Calculated properties

1. Pd2P (#157): AM05 mean density of states in a window of roughly ±0.4 eV centred on EF 0.507 states/eV per atom
2. Nb6WRh (#200): r2SCAN meta-GGA mean density of states in a window of roughly ±0.4 eV centred on EF 0.941 states/eV per atom
3. Sr2Pd2Zn3 (#12), neutral B_i, 28 atoms/cell: r2SCAN meta-GGA mean density of states in a window of roughly ±0.4 eV centred on EF 0.408 states/eV per atom
4. La2Pt4InSi3 (P-4m2): BEEF-vdW mean density of states in a window of roughly ±0.4 eV centred on EF 0.543 states/eV per atom
5. CaTl3 (#221), neutral B_i, 32 atoms/cell: HSE06 hybrid DFT mean density of states in a window of roughly ±0.4 eV centred on EF 0.473 states/eV per atom
6. Y4BiAs2Se (#10), neutral Vac_Y (next to 3 As, 2 Bi and 1 Se), 32 atoms/cell: DFT-LDA mean density of states in a window of roughly ±0.4 eV centred on EF 0.224 states/eV per atom
7. Ru6Al5P (#12), Ga_Al (site 2 of 3), 1 of 10 replaced: r2SCAN meta-GGA mean density of states in a window of roughly ±0.4 eV centred on EF 0.553 states/eV per atom
8. FeB4 (Pnnm), Al substituting for B (6-fold site), 1 in 32: GGA-PBEsol mean density of states in a window of roughly ±0.4 eV centred on EF 0.352 states/eV per atom
9. VWPt6 (#187): HSE06 hybrid DFT mean density of states in a window of roughly ±0.4 eV centred on EF 0.442 states/eV per atom
10. AgCu4 (#12): HISS mean density of states in a window of roughly ±0.4 eV centred on EF 0.196 states/eV per atom
11. LaCu6Si2 (#123), Sb_Si, x_Sb = 25%: HSE06 hybrid DFT mean density of states in a window of roughly ±0.4 eV centred on EF 0.294 states/eV per atom
12. ZrMo3S5Te3 (#156), neutral S_i, 36 atoms/cell: r2SCAN+D3(BJ) mean density of states in a window of roughly ±0.4 eV centred on EF 0.213 states/eV per atom, spin polarization P close to the Fermi level 8.40 %, largest local spin magnetic moment μ_spin 0.300 Bohr magnetons
13. CaPt4Ag (#216): HSE06 hybrid DFT mean density of states in a window of roughly ±0.4 eV centred on EF 0.430 states/eV per atom
14. Cu2FeGeSe4 (Fmm2), Co substituting for Cu, 1 in 8: GGA-PBEsol mean density of states in a window of roughly ±0.4 eV centred on EF 0.471 states/eV per atom, spin polarization P close to the Fermi level -9.17 %, total magnetization of the cell 1.806 Bohr magnetons, largest local spin magnetic moment μ_spin 2.928 Bohr magnetons
15. Pt9Sn2Bi (#123), neutral Vac_Sn, 24 atoms/cell: r2SCAN meta-GGA mean density of states in a window of roughly ±0.4 eV centred on EF 0.522 states/eV per atom
16. ZrIrSn (P-62c): HSE03 mean density of states in a window of roughly ±0.4 eV centred on EF 0.289 states/eV per atom
17. NbMoRuC (#187): HSE06 hybrid DFT mean density of states in a window of roughly ±0.4 eV centred on EF 0.463 states/eV per atom
18. antiperovskite La3PbC: DFT-LDA mean density of states in a window of roughly ±0.4 eV centred on EF 0.536 states/eV per atom
19. SrMg4Pd2 (#136), Ni_Pd, 1 of 8 replaced: GGA-PBEsol mean density of states in a window of roughly ±0.4 eV centred on EF 0.432 states/eV per atom
20. Sr2Zn4Ga3Ge (C222): r2SCAN meta-GGA mean density of states in a window of roughly ±0.4 eV centred on EF 0.336 states/eV per atom
21. Pd2GeSi (#99): optB86b-vdW mean density of states in a window of roughly ±0.4 eV centred on EF 0.279 states/eV per atom
22. Rb2NiBr4Cl2 (I4/mmm): GGA-PBEsol mean density of states in a window of roughly ±0.4 eV centred on EF 0.300 states/eV per atom
23. Sn2Ge3 (#12): SG4 mean density of states in a window of roughly ±0.4 eV centred on EF 0.130 states/eV per atom
24. Ba2Sr8Mg (C2/m): r2SCAN meta-GGA mean density of states in a window of roughly ±0.4 eV centred on EF 1.359 states/eV per atom
25. TlTe (C2/c), Cd substituting for Tl, 1 in 16: DFT-LDA (remark: doubtful) mean density of states in a window of roughly ±0.4 eV centred on EF 0.231 states/eV per atom
26. Mo2AsP (Pmc21): WC mean density of states in a window of roughly ±0.4 eV centred on EF 0.626 states/eV per atom
27. La3Cu (#44), neutral Vac_Cu, 36 atoms/cell: r2SCAN meta-GGA (remark: doubtful: this method may have relaxed the cell to another structure than the given one) mean density of states in a window of roughly ±0.4 eV centred on EF 1.203 states/eV per atom
28. Nb4GeSe8 (#2), neutral Vac_Se (site 1 of 4), 26 atoms/cell: r2SCAN+rVV10 mean density of states in a window of roughly ±0.4 eV centred on EF 0.360 states/eV per atom
29. CoPt (#2): r2SCAN meta-GGA mean density of states in a window of roughly ±0.4 eV centred on EF 0.873 states/eV per atom, spin polarization P close to the Fermi level -68.39 %, largest local spin magnetic moment μ_spin 2.137 Bohr magnetons [experiment: CoPt (CuAuI type, P4/mmm): ordered moment = 1.6 μB (for Co, ordered)]
30. B7N5P2 (#160), Si_B (site 5 of 7), x_Si = 3.57%: DFT-LDA mean density of states in a window of roughly ±0.4 eV centred on EF 0.099 states/eV per atom
31. Nb3CN2 (#187), neutral Vac_C, 48 atoms/cell: r2SCAN meta-GGA mean density of states in a window of roughly ±0.4 eV centred on EF 0.364 states/eV per atom
32. IrSn (P-3m1): rev-vdW-DF2 mean density of states in a window of roughly ±0.4 eV centred on EF 0.445 states/eV per atom